Computed values

r2SCAN+rVV10 gives a neutral Al vacancy in Mg2CoAl3 (space group P63/mmc) (36-atom cell, from the pure elements) a formation energy of 1.31 eV.
EV93 predicts that VCoPt14 (space group P4/mmm) has a density of states within about 0.4 eV of the Fermi level of 1.213 states/eV per atom, a spin polarisation near the Fermi level of -6.28 % and a largest spin moment on one atom of 2.157 μB.
HSE06 hybrid DFT predicts that ScTa5Nb3 (space group Imm2) has a formation energy of 0.09 eV/atom.
PET-OMat-S (machine-learned potential) predicts that SnSi7C8 (space group Fmm2) has a shear modulus (Hill average) of 163.1 GPa, a Young's modulus (Hill average) of 381.3 GPa, a Poisson's ratio (Hill average) of 0.169 and a Vickers hardness (empirical estimate) of 24.62 GPa.
TASK gives the (110) surface of MgMnBi2S4Br2 (space group C2/m) (11.1 Å film) (remark: not the ground state) a largest spin moment on one atom of 4.567 μB.
HISS gives W substituting for Al in Co2FeAl (space group Fm-3m) (1 in 8) a density of states within about 0.4 eV of the Fermi level of 0.272 states/eV per atom, a spin polarisation near the Fermi level of -0.11 %, a net spin moment of the cell of 43.31 μB and a largest spin moment on one atom of 3.317 μB.
HSEsol gives the (0 0 1) facet of FeCr2S4 (space group #12) (film 15.3 angstroms in thickness) a net magnetic moment of 1.06 μB/atom.
HSE06 hybrid DFT gives the (0 0 1) facet of K2HgCl4 (space group #12) (film 13.8 angstroms in thickness) a mean distance to the nearest neighbour of 2.761 Å, a distance between the film's outermost nuclei of 11.28 Å and a shortest distance between two atoms of 2.391 Å.
r2SCAN meta-GGA gives HoNi4Au (space group #216) a density of states within about 0.4 eV of the Fermi level of 1.052 states/eV per atom, a spin polarisation near the Fermi level of -46.09 % and a largest spin moment on one atom of 3.836 μB.
HSE03 gives Ti2VFe (space group #123) a theoretical band gap of 0.00 eV.
SevenNet-l3i5 (machine-learned potential) predicts that a Cr atom occupying an Y lattice site in rocksalt YN (space group #225) (1-in-16 replacement) has a substitution energy of 4.32 eV.
r2SCAN meta-GGA predicts that a Ga atom occupying a B lattice site in Sr2Pt6BSb (space group #166) (1-in-4 replacement) has a lattice constant a of 6.177 Å, a lattice constant c of 18.35 Å, a mean distance from the doped site to its 6 nearest neighbours of 2.448 Å and a change in volume per atom of 3.720 %.
PET-OMAD-S+D3(BJ) (machine-learned potential) predicts that Hf2Zr2S7Se (space group #8) has a volume of 20.7 Å³/atom.
r2SCAN meta-GGA predicts that the (100) surface of BaH2TeO2F4 (space group Pmn21) (16.4 Å film) has an electron affinity of 1.80 eV.
r2SCAN+SOC predicts that the (11-20) facet of MgPbF6 (space group #148) (film 5.3 angstroms in thickness) (remark: doubtful: it includes the strain energy of another functional's geometry) has a surface energy of 0.62 J/m2.
r2SCAN meta-GGA gives Ta2Rh3 (space group #43) a lattice constant a of 9.435 Å, a lattice constant b of 13.17 Å, a lattice constant c of 4.959 Å, a density of 14.46 g/cm³, a mean distance to the nearest neighbour of 2.603 Å and a shortest distance between two atoms of 2.599 Å.